Q: What does r²SCAN+rVV10 give for a free-standing HfO₂ slab (parent phase: polar orthorhombic Pca21, orientation: (110), cation layers: 8) (polar along c, 1 × (2 N in place of 3 O) on each face of the 36 Å² cell) (remark: not checked against measurements)?
A: The mean bond length of N bound to 4 cations (inside the film) is 2.15 Å and the mean Bader charge of N bound to 4 cations (inside the film) is -1.71 e.

Q: What does r²SCAN+rVV10 give for a free-standing (111) film of 5 cation layers cut from polar orthorhombic (Pca21) Hf0.5Zr0.5O2 (polar axis c, Hf and Zr in alternate planes, with 1 × (O replaced by N on the positive face and H⁺ added on the negative face) per 45 Å² cell) (remark: not checked against measurements)?
A: The mean d(M–N_4c) at the P⁺ surface is 2.14 angstrom, the mean Bader charge q_B of μ_4-N at the surface on the positive side of the polarization is -1.68 e, the mean d(M–O_2c) at the P⁺ surface is 2.04 angstrom, the mean Bader charge q_B of μ_2-O at the surface on the positive side of the polarization is -1.29 e, the mean d(M–O_3c) at the P⁺ surface is 2.18 angstrom and the mean Bader charge q_B of μ_3-O at the surface on the positive side of the polarization is -1.34 e.

Task: estimate the r²SCAN+rVV10 result for a free-standing (-101) film of 8 cation layers cut from monoclinic (P21/c) ZrO2 (with 1 × (3 O replaced by 2 N) on each face per 35 Å² cell) (remark: not checked against measurements).
Answer: mean bond length of N bound to 4 cations (inside the film) 2.17 Å and mean Bader charge of N bound to 4 cations (inside the film) -1.72 e

Task: estimate the r²SCAN+rVV10 result for an unsupported (110) nanosheet of 3 cation layers taken from cubic rock-salt AlN (Fm-3m) (adsorbate-free) (remark: not checked against measurements).
Answer: mean bond length of surface nitrogen with 4 cation neighbours 2.00 angstrom and ⟨q_Bader⟩ of surface N_4c -2.22 e